Simulation summary

Al3Ga4InSb8 (space group Pm) by PET-OMat-S (machine-learned potential) => average volume per atom 31 Å³/atom
Cu2InO4Sc (space group P-3m1), neutral V_In center, (0001)-oriented, in-plane biaxial strain of -1%, supercell size 32 atoms by DFT-PBEsol => average outward breathing displacement of the defect's nearest neighbours 0.164 angstrom, largest displacement of a host atom 0.293 angstrom
sphalerite (zinc monosulfide), (110) slab, 9.5-Å-thick slab by DFT (r2SCAN) => surface energy per unit area 0.6 J/m²
GaLuO3 (space group R3c) by DFT-PBE => calculated VBM–CBM gap 3.0 eV
Si4TiV (space group F222), (110) slab, 6.1-Å-thick slab by WC (remark: doubtful: it includes the strain energy of another functional's geometry) => surface energy per unit area 2.7 J/m²
FeS (iron monosulfide) (space group P4/nmm), two-dimensional crystal, 3L by rev-vdW-DF2 (remark: doubtful) => E_vac − E_F 5.1 eV
N3NbTa2 (space group P-6), Ti_Nb center, dopant: Ti, 25% by DFT-PBEsol => DOS near E_F (about ±0.4 eV) 0.096 states/eV per atom
Al4As3In2P3 (space group P3m1) by PET-OMat-S (machine-learned potential) => formation enthalpy -0.4 eV per atom